Simulation summary

Compound, Symmetry, Case, Theory, Remark, Result
CaAl₂TiO₆, #148, -, r²SCAN, -, "softest optical mode frequency at q = 0 (negative if unstable) 148.2 cm⁻¹; lattice thermal conductivity (κ_xx + κ_yy + κ_zz)/3 at 300 K 8.601 W/(m K); κ_L (⊥ c, 300 K) 10.56 W/(m K); average κ_L at 300 K (isotopically pure) 8.659 W/(m K)"
Rh₂Sb, #225, -, r²SCAN, -, a 5.994 angstrom; calculated density 10.10 g/cc; average nearest-neighbor distance ⟨d_NN⟩ 2.596 angstrom
Cu₅Sn, #216, -, r²SCAN, -, "DOS near E_F (about ±0.2 eV) 0.399 states/eV per atom; Drude ħω_p (rms average over x, y and z) 6.965 eV; direction-averaged ρλ 8.691 10⁻¹⁶ Ω m²"
VF₂Cl₂, #13, at 3 GPa, r2SCAN+D3(BJ), -, a 4.788 angstrom; lattice parameter c 4.763 angstrom; calculated density 3.219 g/cc; average nearest-neighbor distance ⟨d_NN⟩ 1.975 angstrom; (V − V_0)/V_0 -14.66 %
Sr₂RuAlO₆, #225, +1% biaxial strain in the (001) plane, PBEsol, not the ground state, softest optical mode frequency at q = 0 (negative if unstable) -42.58 cm⁻¹
Ca₃ZnO₄, #65, -2.4% uniaxial strain along [001], LDA, -, E_strain 3.808 meV/atom; applied uniaxial stress (σ > 0 for tension) -4.273 GPa
ordered Ga₀.₅Al₀.₅N, #160, +1% biaxial strain in the (10-10) plane, r²SCAN, -, cell volume per atom 11.1 Å3/atom
CdBr3, C2, -, WC, doubtful: it includes the strain energy of another functional's geometry, E_form -0.74 eV per atom